{"formula": "AlNbO4", "sg": "Fd-3m", "xc": "PBEsol", "direction-averaged hole mass mh (harmonic mean) [m_0]": 1.704}
{"formula": "ordered Na0.5Li0.5ScS2", "sg": "P3m1", "case": "periodic 1/1 multilayer", "xc": "AM05", "direction-averaged hole mass mh (harmonic mean) [m_0]": 0.493}
{"formula": "PbSnSb2O4Cl2", "sg": "Amm2", "xc": "r2SCAN", "direction-averaged hole mass mh (harmonic mean) [m_0]": 1.201}
{"formula": "Zn2SeS", "sg": "P-4m2", "case": "1 + 1 superlattice", "xc": "LDA", "direction-averaged hole mass mh (harmonic mean) [m_0]": 0.262}
{"formula": "ordered Cs0.5Rb0.5ZnP", "sg": "P-3m1", "xc": "r2SCAN", "direction-averaged hole mass mh (harmonic mean) [m_0]": 0.220}
{"formula": "ordered MgZr0.5Ti0.5O3", "sg": "R3", "case": "periodic 1/1 multilayer", "xc": "HSE06", "remark": "doubtful", "direction-averaged hole mass mh (harmonic mean) [m_0]": 4.783}
{"formula": "Ac2H2ClFI2", "sg": "R3m", "case": "periodic 1/1 multilayer", "xc": "r²SCAN+D3(BJ)", "direction-averaged hole mass mh (harmonic mean) [m_0]": 1.816}
{"formula": "ordered Na2Si0.5Ge0.5O3", "sg": "Cm", "case": "periodic 2/2 multilayer", "xc": "r²SCAN+rVV10", "remark": "doubtful", "direction-averaged hole mass mh (harmonic mean) [m_0]": 4.816}
{"formula": "CsGeI3", "sg": "R3m", "xc": "PBEsol", "remark": "doubtful: the k-mesh, or the interpolation on it, may be too coarse", "direction-averaged hole mass mh (harmonic mean) [m_0]": 0.147}
{"formula": "VNbKCsN4", "sg": "F-43m", "case": "periodic 1/1 multilayer", "xc": "r2SCAN", "remark": "doubtful", "direction-averaged hole mass mh (harmonic mean) [m_0]": 0.399}
{"formula": "B2AsP", "sg": "P-4m2", "case": "periodic 3/3 multilayer", "xc": "GFN1-xTB (tight binding)", "direction-averaged hole mass mh (harmonic mean) [m_0]": 0.217}
{"formula": "Ag2SiTeSe2", "sg": "Cmc21", "xc": "PBEsol", "remark": "doubtful", "direction-averaged hole mass mh (harmonic mean) [m_0]": 0.526}